DFT results

r2SCAN with a full core hole gives an O atom (neighbours Ga at 1.81 Å (which has 4 O), In at 2.12 Å (5 O), In at 2.12 Å (6 O)) in amorphous In-Ga mixed oxide with a molar In-to-Ga ratio of 1:1 (1 eV broadening applied, energies calibrated with the experimental ZnO peak, for defect-free quenched realization 2 after reorganising to a lower-energy structure) (remark: not checked against measurements; a learned potential made the glass) an O K-edge absorption cross section at the 1st of 4 peaks of 0.93 Mb, a σ_abs at O K-edge peak 2 of 4 of 0.91 Mb, an O K-edge absorption cross section at the 3rd of 4 peaks of 0.42 Mb and a σ_abs at the 4th of 4 O K-edge maxima of 0.44 Mb.
LAK on r2SCAN geometries predicts that a Zn atom (bonded to 5 O at 1.89 to 2.42 Å) in amorphous oxide with a metal composition of In:Ga:Zn = 3:2:1 (quenched structure 1, no defects) (remark: such values missed their lab check; a learned potential made the glass) has a nuclear quadrupole coupling constant C_Q of ⁶⁷Zn of -24.8 MHz.
HSE06+D3(BJ)//r2SCAN+rVV10 gives an adsorbed Ta monomer on clean HfO2(-111) (monoclinic phase) (before reaction with the surface) (remark: the same calculation in r2SCAN+rVV10 missed its lab check; rests on an intact structure that is metastable against reacting with the surface) an E_b = E_slab + E_atom − E_slab+atom of 3.37 eV.
DFT-r2SCAN gives an O atom (bonded to 1 Ga and 2 Zn; 3.28 Å from the defect) at interstitial H (charge +1; as a hydroxyl; nearest metals Zn at 2.3 Å, Ga at 2.4 Å, Ga at 2.8 Å, Zn at 3.0 Å and Zn at 3.1 Å) in amorphous Ga-Zn mixed oxide with a molar Ga-to-Zn ratio of 1:2 (remark: such values missed their lab check; a learned potential made the glass; includes a lasting rearrangement of the glass) an oxygen-17 quadrupolar coupling C_Q of 5.28 MHz and a quadrupolar asymmetry parameter η_Q of 0.24.
DFT-r2SCAN gives an O atom (bonded to 4 Zn at 1.91 to 2.05 Å) in amorphous Ga-Zn mixed oxide with a molar Ga-to-Zn ratio of 1:5 (quenched structure 1, no defects) (remark: such values missed their lab check; a learned potential made the glass) an oxygen-17 quadrupolar coupling C_Q of 1.85 MHz and a quadrupolar asymmetry parameter η_Q of 0.47.
harmonic transition-state theory on rev-vdW-DF2 gives Mo(NO)* → Mo* + NO* on the Mo(321) surface (remark: this method missed its lab check on barriers; a ligand is bound by another atom than usual) a log₁₀ of the forward rate constant k_f (s⁻¹) at 200 °C of 6.5, a log₁₀ of the forward rate constant k_f (s⁻¹) at 300 °C of 7.7 and a log₁₀ of the forward rate constant k_f (s⁻¹) at 400 °C of 8.5.
B2GP-PLYP-D3(BJ)//ωB97X-D3(BJ) predicts that gas-phase negative ion formation via e⁻ + WOF → WF + O⁻ (remark: not checked against measurements) has a minimum energy thermochemically required for the reaction at 0 K of 6.58 eV.
r2SCAN+rVV10 predicts that the etch step (*N)2(*NH)TiF + HF(g) → (*N)2TiF2···*NH2 (HF adding across the Ti-N back bond (to *NH); Ti in place of the reacting Si atom) on β-Si3N4(0001) with 6.0 × 10¹⁴ NH2/cm² and 6.0 × 10¹⁴ NH/cm² (in-plane cell area of 1.50 nm²) has an E_HOMO (slab, before reaction, vs. vacuum) of -4.51 eV, a slab LUMO energy vs. vacuum before the reaction step of -1.59 eV and an outward dipole moment of the cell at the TS relative to the unreacted surface of -0.14 e Å.
ωB97M-V/C-PCM//B3LYP-D4 gives the aqueous cleavage of the Si-O bond of Si(CH3)3-OSi(OH)3 (a cluster model of a silylated oxide or low-k film) by water (helped by H3PO4) (3 further explicit waters, etchant at 1 mol/L, direct path with no adduct) (remark: this method missed its lab check; the change with temperature is unreliable) a log₁₀(k_TST/s⁻¹) per bond (80 °C, [etchant] = 1 M) of -5.2 and a log₁₀(k_TST/s⁻¹) per bond (160 °C, [etchant] = 1 M) of -3.8.
r2SCAN-D4//ωB97X-D3(BJ) gives gaseous SeCl(NCO) (name: chloro(isocyanato)selenium) (remark: not checked against measurements) an IE_v of 8.91 eV, a first adiabatic ionization energy of 8.80 eV, a vertical EA of 0.86 eV, an electron affinity E(optimized neutral) − E(optimized anion) of 2.46 eV and a vertical detachment energy of the anion of 3.51 eV.
PW6B95-D3(BJ)//ωB97X-D3(BJ) predicts that the abstraction reaction AlF3 + H → AlF2 + HF in the gas phase has a Δ_rH(298 K) of 75.1 kJ/mol.
r2SCAN + Landauer transport gives the fcc Cu(111) / bcc W(110) junction (lower crystal first, 10:8 ratio of surface cells, max. strain 1.2%, 6° between close-packed directions of adjacent crystals) (remark: this method missed its lab check; an idealized interface) a Sharvin-corrected specific resistance of 2.85 fΩ m², a mean electron reflectance for upward incidence from the lower Cu of 77.0 %, a mean electron reflection probability for incidence from the upper W of 68.9 % and a G/A (Landauer) of 0.2556 ×10¹⁵ S/m².
LDA on r2SCAN+rVV10 geometries predicts that substitutional Al on the Zr site with a paired O vacancy at the 180° domain boundary on the (010) plane in polar Pca2₁ ZrO2 (same sign of tetragonal distortion in both domains, no polar-layer offset, defect of charge +1 at fractional coordinates (0, 0, 0) and (-0.25, -0.25, 0.25) of the paraelectric parent, 3-coordinated oxygen site, wall area 54 Å² per defect) (remark: not checked against measurements; uncorrected for its images' field, which can attract the wall) has an absolute domain-to-domain energy difference of the defect of 0.110 eV.
RPBE//r2SCAN+rVV10 predicts that the reaction Cl* → Cl(g) (desorption of a radical) at a surface C atom on 4H-SiC(000-1) with H on all other sites (neighbouring C site occupied by H, cell area 0.98 nm²) (remark: not checked against measurements) has an E_desorption of 3.22 eV.
DFT-r2SCAN gives a Zn atom (bonded to 4 O; 3.54 Å from the defect) at an O vacancy holding one H (charge -1; as H on metal; the missing O was bonded to 2 In and 2 Zn; nearest metals Zn at 1.8 Å, In at 2.0 Å, Zn at 2.3 Å, In at 2.7 Å and In at 3.7 Å) in amorphous In-Ga-Zn oxide (In:Ga:Zn = 5:1:6) (remark: such values missed their lab check; a learned potential made the glass; it may ionize in a larger cell; metals trap two of the electrons, and in HSE06 such forms are almost never as stable as charge +1) a nuclear quadrupole coupling constant C_Q of ⁶⁷Zn of 13.2 MHz and a quadrupolar asymmetry parameter η_Q of 0.58.
DD-RSH-CAM predicts that Cl replacing O in YAG (YAG) (space group Ia-3d, no. 230) (remark: a lower state may be missing; a charge may not be stable; the carriers may be the host's own; the host's gap may be too wide; this method missed its lab check) has a (−/0) level relative to the valence band maximum of 7.44 eV and a (−/0) level's depth below the conduction band minimum of 0.65 eV.
ωB97X-D3(BJ) gives the gas-phase conversion of Ru(dmbd)(CO)2 into RuH(dmbd)Cl(CO)2 through oxidative addition of HCl (dmbd: 2,3-dimethylbutadiene) (remark: a species has a lower, rearranged form; the path may end in a higher isomer of the product) a Cl···H distance for the cleaved bond in the product of 3.99 Å, a Cl-H Mayer BO (cleaved bond, product) of 0.03, a distance between the newly bonded Ru and Cl atoms in the product of 2.46 Å, a Mayer bond order between the newly bonded Ru and Cl atoms in the product of 0.82, a distance between the newly bonded Ru and H atoms in the product of 1.59 Å and a Mayer bond order between the newly bonded Ru and H atoms in the product of 0.79.
r2SCAN+rVV10 on rescaled rev-vdW-DF2 geometries gives outward migration of nitrogen at Rh(111) (surface coverage of 10.6 N atoms per nm², 6 per supercell, most weakly adsorbed atom going from its most favorable site no deeper than 2.15 Å to its most favorable surface site, the rest left on the surface) (remark: not checked against measurements; the slab may have a lower magnetic state; the saddle leads to a state with a displaced host atom) an overall activation energy (no ZPE) of 1.24 eV.
LAK on r2SCAN geometries predicts that an O atom (bonded to 2 In and 2 Zn; 3.57 Å from the defect) at an O vacancy holding one H (charge +1; as H on metal; the missing O was bonded to 1 In, 1 Ga and 2 Zn; nearest metals Ga at 1.9 Å, In at 2.2 Å, Zn at 2.3 Å, Zn at 2.5 Å and Zn at 3.6 Å) in melt-quenched amorphous InGaZnO4 (quench rate 270 K/ps) (remark: such values missed their lab check; a learned potential made the glass; includes a lasting rearrangement of the glass) has an oxygen-17 quadrupolar coupling C_Q of 2.72 MHz.
HSE06 on r2SCAN geometries gives carbon (C) (space group Fd-3m, no. 227) (compressive loading in the [110] direction, uniaxial stress state) (remark: not checked against measurements) a compressive σ_ideal (est. at r2SCAN ε_peak) of 537.3 GPa.
CCSD(T)//ωB97X-D3(BJ) predicts that the appearance of F⁺ from gaseous C2F3I under electron impact (co-products: CFICF + 2 e⁻) (parent molecule: trifluoroiodoethylene) has a minimum energy thermochemically required for the reaction at 0 K of 22.68 eV.
r2SCAN+rVV10 predicts that Br/h-BN (one atom on a free-standing monolayer with a single B vacancy) (remark: the atom probably desorbs more easily than it passes) has a zero-point correction to the barrier to pass through the sheet from where it lands of 0.01 eV.
rev-vdW-DF2 gives the Si-precovered (13.0 adatoms/nm²) mixed Ni/Si termination of NiSi(111) with one H adatom added (A = 1.16 nm²) an adsorbate net charge from Bader charge analysis of -0.63 e, a work function shift upon adsorption of -0.05 eV and a highest adsorbate normal-mode frequency (harmonic approximation) of 2027 1/cm.
PBE0-D3(BJ) gives the gas-phase reaction MoOBr → MoO + Br (remark: not checked against measurements) a Δ_rH(298 K) of 397.9 kJ/mol and a ΔS_rxn (298 K, 1 bar) of 105 J/(mol K).
DFT-PBEsol gives nickel monophosphide (NiP) (space group Pbca, no. 61) (crystal structure from r2SCAN, cell edges a, c, b in order of increasing length) a specific Sharvin conductance, (111) plane of 0.312 ×10¹⁵ S/m².
ωB97X-D3(BJ) predicts that the gas-phase protolysis RuF5 + N2H4 → Ru(NH2NH)F4 + HF has an entropy of the doublet transition state relative to the separated reactants at 298 K and 1 bar of -187.1 J/(mol K) and a zero-point energy of the doublet transition state relative to the separated reactants of 0.6 kJ/mol.
r2SCAN+rVV10 gives SiH3(NiPr2) adsorbate on a clean InP(110) substrate (molecular adsorption, coverage 0.68 nm⁻²) (remark: this method missed its lab check) an adsorption energy E_ads (negative = exothermic) of -0.86 eV.
rev-vdW-DF2 on r2SCAN+rVV10 geometries predicts that the reaction Si-O + H2O → Si-OH + H-O of one molecule with one Si-O bond in amorphous Si28B6P4O75 (BPSG, 3 B : 2 P : 14 Si) (scission of a representative 1.61 Å bond, with 4 O around the attacked silicon and 2 Si subtending 144° at the leaving oxygen) (remark: barely checked against measurements; the glass is a bond-switching model; probably about 0.2 eV too low, to judge by coupled cluster on molecules) has a TS energy (relative to the isolated molecule and bare glass) of 1.22 eV.
r2SCAN+rVV10 gives an unsupported (100) slab of rutile GeO2 (space group P42/mnm) containing 4 cation layers (zero adsorbate coverage) (remark: not checked against measurements) a cation-plane spacing d(1–2), numbered from the outermost plane, mean of top and bottom of 2.201 Å and a cation-plane spacing d(2–3), numbered from the outermost plane, mean of top and bottom of 2.213 Å.
ωB97M-V//ωB97X-D3(BJ) predicts that the gas-phase oxidative addition Rh(C2H4)(acac) + Si2H6 → Rh(C2H4)(SiH3)2(acac) (acac: acetylacetonate) (remark: this method missed its lab check on activation energies) has an activation enthalpy at 298 K relative to the separated reactants on the singlet surface of -95.2 kJ/mol.
optB88-vdW//rev-vdW-DF2 gives the CNH adsorbate on W(110) (remark: the same calculation in rev-vdW-DF2 missed its lab check) an energy of formation from CH4(g), NH3(g) and H2(g) of 0.44 eV.
DFT-PBEsol gives cesium graphite (CsC8) (space group P6/mmm, no. 191) (r²SCAN geometry) a ρλ along the a axis at constant λ of 15.3 ×10⁻¹⁶ Ω m², a ρλ along the c axis at constant λ of 195 ×10⁻¹⁶ Ω m² and a ρ_0λ from the directionally averaged conductivity in the constant-mean-free-path approximation of 22.1 ×10⁻¹⁶ Ω m².